- trigonal Ge1 Ni1 O6 Pt1 [P-31c]: r²SCAN+U rms displacement along one axis at 298 K (Ni) 0.066 Å, rms displacement along one axis at 298 K (Pt) 0.052 Å, rms displacement along one axis at 298 K (Ge) 0.062 Å, rms displacement along one axis at 298 K (O) 0.072 Å
- trigonal Ba5 Ir2 O9 [P321]: r2SCAN rms displacement along one axis at 298 K (Ba) 0.095 Å, rms displacement along one axis at 298 K (Ir) 0.065 Å, rms displacement along one axis at 298 K (O) 0.094 Å
- YMg2Cr3S8 [R-3m]: r2SCAN rms displacement along one axis at 298 K (Y) 0.099 Å, rms displacement along one axis at 298 K (Mg) 0.097 Å, rms displacement along one axis at 298 K (Cr) 0.080 Å, rms displacement along one axis at 298 K (S) 0.088 Å
- monoclinic Ni1 Pt1 Si2 [P21/m]: r2SCAN rms displacement along one axis at 298 K (Ni) 0.075 Å, rms displacement along one axis at 298 K (Pt) 0.063 Å, rms displacement along one axis at 298 K (Si) 0.071 Å
- monoclinic Al2 O7 Si2 [C2/c]: r2SCAN rms displacement along one axis at 298 K (Al) 0.061 Å, rms displacement along one axis at 298 K (Si) 0.058 Å, rms displacement along one axis at 298 K (O) 0.077 Å
- hexagonal Am4 Br6 O1 [P63mc]: r²SCAN+rVV10 rms displacement along one axis at 298 K (Am) 0.125 Å, rms displacement along one axis at 298 K (O) 0.112 Å, rms displacement along one axis at 298 K (Br) 0.133 Å
- orthorhombic Ca1 Ge4 O12 Y2 [Cmme]: r2SCAN rms displacement along one axis at 298 K (Ca) 0.096 Å, rms displacement along one axis at 298 K (Y) 0.076 Å, rms displacement along one axis at 298 K (Ge) 0.068 Å, rms displacement along one axis at 298 K (O) 0.088 Å
- monoclinic Y2O3 [C2/m]: r2SCAN rms displacement along one axis at 298 K (Y) 0.068 Å, rms displacement along one axis at 298 K (O) 0.082 Å
- PdSiSe3 [C2/m]: r²SCAN+rVV10 rms displacement along one axis at 298 K (Pd) 0.112 Å, rms displacement along one axis at 298 K (Si) 0.115 Å, rms displacement along one axis at 298 K (Se) 0.119 Å
- FeCrIrO6 [P-31c]: r²SCAN+U rms displacement along one axis at 298 K (Fe) 0.071 Å, rms displacement along one axis at 298 K (Cr) 0.064 Å, rms displacement along one axis at 298 K (Ir) 0.053 Å, rms displacement along one axis at 298 K (O) 0.071 Å
- cubic N4 Ta1 Ti3 [Pm-3m]: r2SCAN rms displacement along one axis at 298 K (Ti) 0.064 Å, rms displacement along one axis at 298 K (Ta) 0.055 Å, rms displacement along one axis at 298 K (N) 0.059 Å
- Fe2SeS [P4mm]: r²SCAN+rVV10 rms displacement along one axis at 298 K (Fe) 0.111 Å, rms displacement along one axis at 298 K (Se) 0.112 Å, rms displacement along one axis at 298 K (S) 0.111 Å
- orthorhombic Li2 O3 Ta1 [Fddd]: r2SCAN rms displacement along one axis at 298 K (Li) 0.145 Å, rms displacement along one axis at 298 K (Ta) 0.058 Å, rms displacement along one axis at 298 K (O) 0.078 Å
- orthorhombic C1 Nb2 [Pnma]: r2SCAN rms displacement along one axis at 298 K (Nb) 0.052 Å, rms displacement along one axis at 298 K (C) 0.061 Å
- orthorhombic Lu1 O12 Y7 [I212121]: r2SCAN rms displacement along one axis at 298 K (Lu) 0.061 Å, rms displacement along one axis at 298 K (Y) 0.063 Å, rms displacement along one axis at 298 K (O) 0.074 Å
- monoclinic Br4 Os1 Y4 [C2/c]: r²SCAN+rVV10 rms displacement along one axis at 298 K (Y) 0.090 Å, rms displacement along one axis at 298 K (Os) 0.075 Å, rms displacement along one axis at 298 K (Br) 0.117 Å
- cubic ordered In0.875Al0.125Sb [F-43m]: r²SCAN+rVV10 rms displacement along one axis at 298 K (In) 0.127 Å, rms displacement along one axis at 298 K (Al) 0.117 Å, rms displacement along one axis at 298 K (Sb) 0.116 Å
- rhombohedral C2 Cd1 K2 O6 [R-3m]: r2SCAN rms displacement along one axis at 298 K (K) 0.131 Å, rms displacement along one axis at 298 K (Cd) 0.104 Å, rms displacement along one axis at 298 K (C) 0.103 Å, rms displacement along one axis at 298 K (O) 0.134 Å
- hexagonal Ag1 Er1 Pb1 [P-62m]: r2SCAN rms displacement along one axis at 298 K (Er) 0.101 Å, rms displacement along one axis at 298 K (Ag) 0.135 Å, rms displacement along one axis at 298 K (Pb) 0.105 Å
- ZnAlBS4 [I-4]: r2SCAN rms displacement along one axis at 298 K (Zn) 0.097 Å, rms displacement along one axis at 298 K (Al) 0.084 Å, rms displacement along one axis at 298 K (B) 0.086 Å, rms displacement along one axis at 298 K (S) 0.087 Å
- BaLa(BO3)2 [C2/c]: r2SCAN rms displacement along one axis at 298 K (Ba) 0.118 Å, rms displacement along one axis at 298 K (La) 0.104 Å, rms displacement along one axis at 298 K (B) 0.101 Å, rms displacement along one axis at 298 K (O) 0.126 Å
- WO2 [P42/mnm]: r²SCAN+U rms displacement along one axis at 298 K (W) 0.051 Å, rms displacement along one axis at 298 K (O) 0.070 Å
- InGa3As4 [P-43m]: r²SCAN+rVV10 rms displacement along one axis at 298 K (In) 0.099 Å, rms displacement along one axis at 298 K (Ga) 0.096 Å, rms displacement along one axis at 298 K (As) 0.089 Å
- trigonal F2 O6 S2 Zn1 [P-3]: r²SCAN+rVV10 rms displacement along one axis at 298 K (Zn) 0.121 Å, rms displacement along one axis at 298 K (S) 0.113 Å, rms displacement along one axis at 298 K (O) 0.136 Å, rms displacement along one axis at 298 K (F) 0.154 Å
- monoclinic Ce2 N6 Pa1 Sr3 [C2/m]: r2SCAN rms displacement along one axis at 298 K (Sr) 0.081 Å, rms displacement along one axis at 298 K (Ce) 0.067 Å, rms displacement along one axis at 298 K (Pa) 0.056 Å, rms displacement along one axis at 298 K (N) 0.089 Å
- A-site-ordered perovskite YCu3Co4O12: r²SCAN+U rms displacement along one axis at 298 K (Y) 0.060 Å, rms displacement along one axis at 298 K (Cu) 0.053 Å, rms displacement along one axis at 298 K (Co) 0.047 Å, rms displacement along one axis at 298 K (O) 0.066 Å
- orthorhombic O4 P1 Rh1 [Imma]: r2SCAN rms displacement along one axis at 298 K (Rh) 0.054 Å, rms displacement along one axis at 298 K (P) 0.060 Å, rms displacement along one axis at 298 K (O) 0.078 Å
- monoclinic Ca5 Mg1 Se6 [C2/m]: r²SCAN+rVV10 rms displacement along one axis at 298 K (Ca) 0.095 Å, rms displacement along one axis at 298 K (Mg) 0.120 Å, rms displacement along one axis at 298 K (Se) 0.091 Å
- orthorhombic Mg2 O4 Si1 [Cmc21]: r2SCAN rms displacement along one axis at 298 K (Mg) 0.075 Å, rms displacement along one axis at 298 K (Si) 0.056 Å, rms displacement along one axis at 298 K (O) 0.063 Å
- rhombohedral Au1 Bi2 K2 Rb3 [R-3m]: r²SCAN+rVV10 rms displacement along one axis at 298 K (Rb) 0.193 Å, rms displacement along one axis at 298 K (K) 0.182 Å, rms displacement along one axis at 298 K (Au) 0.158 Å, rms displacement along one axis at 298 K (Bi) 0.157 Å
- orthorhombic La1 Mn2 N1 Si1 [Cmcm]: r2SCAN rms displacement along one axis at 298 K (La) 0.069 Å, rms displacement along one axis at 298 K (Mn) 0.071 Å, rms displacement along one axis at 298 K (Si) 0.074 Å, rms displacement along one axis at 298 K (N) 0.081 Å
- hexagonal Ga1 N3 Zr4 [P63/mmc]: r2SCAN rms displacement along one axis at 298 K (Ga) 0.098 Å, rms displacement along one axis at 298 K (Zr) 0.055 Å, rms displacement along one axis at 298 K (N) 0.063 Å